When a Ga atom (bonded to 4 O; 3.35 Å from the defect) at interstitial H (charge -1; as H on metal; nearest metals In at 1.7 Å, Ga at 2.5 Å, Ga at 2.6 Å, Zn at 3.2 Å and Ga at 3.3 Å) in In-Ga-Zn oxide (amorphous, 2:2:1 metal atomic ratio) is calculated with LAK on r2SCAN geometries (remark: such values missed their lab check; a learned potential made the glass; usually not the lowest form at this charge; includes a lasting rearrangement of the glass), the ⁷¹Ga quadrupole coupling constant (C_Q) is -14.5 MHz.
We ran LAK on r2SCAN geometries on a Ga atom (bonded to 4 O at 1.84 to 1.93 Å) in In-Ga-Zn oxide (amorphous, 1:3:2 metal atomic ratio) (pristine, quenched model 2) (remark: such values missed their lab check; a learned potential made the glass) and found that its ⁷¹Ga quadrupole coupling constant (C_Q) is 15.9 MHz.
When a Ga atom (bonded to 4 O; 2.69 Å from the defect) at an O vacancy holding two H (charge +2; as one H on metal and a hydroxyl; the missing O was bonded to 3 Ga; nearest metals Ga at 1.6 Å, Ga at 2.0 Å, Ga at 2.7 Å, Ga at 3.4 Å and Ga at 3.4 Å) in amorphous gallium-zinc oxide (2:1 Ga:Zn) is calculated with LAK on r2SCAN geometries (remark: such values missed their lab check; a learned potential made the glass; includes a lasting rearrangement of the glass), the ⁷¹Ga quadrupole coupling constant (C_Q) is -9.2 MHz.
When a Ga atom (bonded to 5 O; 3.14 Å from the defect) at interstitial H (charge -1; as H on metal; nearest metals Zn at 1.6 Å, Zn at 1.7 Å, Ga at 3.1 Å, In at 3.3 Å and In at 3.3 Å) in amorphous In-Ga-Zn oxide (In:Ga:Zn = 3:1:2) is calculated with LAK on r2SCAN geometries (remark: such values missed their lab check; a learned potential made the glass; usually not the lowest form at this charge), the ⁷¹Ga quadrupole coupling constant (C_Q) is -22.9 MHz.
We ran r2SCAN meta-GGA on a Ga atom (bonded to 4 O; 3.12 Å from the defect) at interstitial H (charge -1; as a hydroxyl; nearest metals Ga at 2.5 Å, Ga at 2.5 Å, Ga at 2.7 Å, Ga at 3.0 Å and Ga at 3.1 Å) in amorphous indium-gallium oxide (1:5 In:Ga) (remark: such values missed their lab check; a learned potential made the glass; metals trap two of the electrons, and in HSE06 such forms are almost never as stable as charge +1; includes a lasting rearrangement of the glass) and found that its ⁷¹Ga quadrupole coupling constant (C_Q) is 12.1 MHz and its EFG asymmetry parameter η is 0.77.
When a Ga atom (bonded to 4 O; 3.93 Å from the defect) at an O vacancy (charge 0; the missing O was bonded to 1 In, 1 Ga and 2 Zn; nearest metals Ga at 1.5 Å, Zn at 1.7 Å, In at 2.3 Å, Zn at 2.6 Å and Zn at 3.3 Å) in amorphous InGaZnO4 is calculated with HSE06 on r2SCAN geometries (remark: such values missed their lab check; a learned potential made the glass; the sign means little, as η is near 1), the ⁷¹Ga quadrupole coupling constant (C_Q) is -12.6 MHz.
When a Ga atom (bonded to 4 O; 3.75 Å from the defect) at an O vacancy holding one H (charge -1; as H on metal; the missing O was bonded to 3 Ga; nearest metals Ga at 1.3 Å, Ga at 2.0 Å, Ga at 2.4 Å, Ga at 3.0 Å and Ga at 3.5 Å) in amorphous gallium-zinc oxide (5:1 Ga:Zn) is calculated with LAK on r2SCAN geometries (remark: such values missed their lab check; a learned potential made the glass; metals trap two of the electrons, and in HSE06 such forms are almost never as stable as charge +1), the ⁷¹Ga quadrupole coupling constant (C_Q) is -8.5 MHz.
We ran r2SCAN meta-GGA on a Ga atom (bonded to 4 O; 3.96 Å from the defect) at an O vacancy (charge +2; the missing O was bonded to 3 Ga; nearest metals Ga at 1.9 Å, Ga at 2.0 Å, Ga at 2.1 Å, Ga at 2.7 Å and Ga at 2.9 Å) in a-Ga₂O₃ (remark: such values missed their lab check; a learned potential made the glass) and found that its ⁷¹Ga quadrupole coupling constant (C_Q) is -20.0 MHz and its EFG asymmetry parameter η is 0.51.
We ran r2SCAN meta-GGA on a Ga atom (bonded to 5 O at 1.84 to 2.13 Å) in amorphous In-Ga oxide (In:Ga = 3:1) (defect-free, quenched sample 2) (remark: such values missed their lab check; a learned potential made the glass) and found that its ⁷¹Ga quadrupole coupling constant (C_Q) is -14.5 MHz and its EFG asymmetry parameter η is 0.71.
When a Ga atom (bonded to 4 O at 1.81 to 1.92 Å) in amorphous gallium-zinc oxide (1:2 Ga:Zn) (pristine, quenched model 2) is calculated with HSE06 on r2SCAN geometries (remark: such values missed their lab check; a learned potential made the glass), the ⁷¹Ga quadrupole coupling constant (C_Q) is 22.5 MHz.
When a Ga atom (bonded to 4 O; 3.66 Å from the defect) at interstitial H (charge -1; as a hydroxyl; nearest metals Zn at 2.5 Å, Zn at 2.5 Å, Zn at 2.5 Å, Ga at 3.2 Å and Ga at 3.2 Å) in In-Ga-Zn oxide (amorphous, 1:2:1 metal atomic ratio) is calculated with LAK on r2SCAN geometries (remark: such values missed their lab check; a learned potential made the glass; metals trap two of the electrons, and in HSE06 such forms are almost never as stable as charge +1; includes a lasting rearrangement of the glass), the ⁷¹Ga quadrupole coupling constant (C_Q) is 13.3 MHz.
We ran r2SCAN with semicore states on a Ga atom (bonded to 4 O at 1.79 to 1.93 Å) in amorphous indium-gallium oxide (1:2 In:Ga) (pristine, quenched model 2) (remark: such values missed their lab check; a learned potential made the glass) and found that its ⁷¹Ga quadrupole coupling constant (C_Q) is 25.9 MHz.
When a Ga atom (bonded to 4 O; 2.49 Å from the defect) at interstitial H (charge -1; as H on metal; nearest metals Zn at 1.6 Å, Zn at 2.0 Å, Ga at 2.5 Å, In at 3.2 Å and In at 3.2 Å) in In-Ga-Zn oxide (amorphous, 4:2:3 metal atomic ratio) is calculated with HSE06 on r2SCAN geometries (remark: such values missed their lab check; a learned potential made the glass; usually not the lowest form at this charge), the ⁷¹Ga quadrupole coupling constant (C_Q) is -18.5 MHz.
When a Ga atom (bonded to 5 O; 2.70 Å from the defect) at interstitial H (charge +1; as a hydroxyl; nearest metals Zn at 2.6 Å, Ga at 2.7 Å, Zn at 2.8 Å, Zn at 2.8 Å and In at 2.9 Å) in In-Ga-Zn oxide (amorphous, 5:1:6 metal atomic ratio) is calculated with r2SCAN meta-GGA (remark: such values missed their lab check; a learned potential made the glass), the ⁷¹Ga quadrupole coupling constant (C_Q) is 27.4 MHz and the EFG asymmetry parameter η is 0.58.
We ran LAK on r2SCAN geometries on a Ga atom (bonded to 4 O; 3.40 Å from the defect) at an O vacancy (charge +2; the missing O was bonded to 1 In and 2 Ga; nearest metals In at 2.2 Å, Ga at 3.0 Å, Ga at 3.0 Å, Zn at 3.1 Å and Ga at 3.4 Å) in In-Ga-Zn oxide (amorphous, 1:1:2 metal atomic ratio) (remark: such values missed their lab check; a learned potential made the glass) and found that its ⁷¹Ga quadrupole coupling constant (C_Q) is 6.1 MHz.
We ran HSE06 on r2SCAN geometries on a Ga atom (bonded to 5 O; 3.49 Å from the defect) at an O vacancy holding one H (charge -1; as H on metal; the missing O was bonded to 1 In and 2 Ga; nearest metals Ga at 1.4 Å, In at 1.9 Å, Ga at 2.1 Å, In at 3.4 Å and Ga at 3.5 Å) in amorphous In-Ga-Zn oxide (In:Ga:Zn = 1:4:1) (remark: such values missed their lab check; a learned potential made the glass; metals trap two of the electrons, and in HSE06 such forms are almost never as stable as charge +1) and found that its ⁷¹Ga quadrupole coupling constant (C_Q) is 11.1 MHz.
When a Ga atom (bonded to 5 O; 3.96 Å from the defect) at an O vacancy holding two H (charge +2; as one H on metal and a hydroxyl; the missing O was bonded to 3 In; nearest metals In at 1.8 Å, In at 2.5 Å, In at 2.7 Å, Zn at 3.3 Å and In at 3.5 Å) in amorphous In-Ga-Zn oxide (In:Ga:Zn = 3:1:1) is calculated with LAK on r2SCAN geometries (remark: such values missed their lab check; a learned potential made the glass), the ⁷¹Ga quadrupole coupling constant (C_Q) is 12.6 MHz.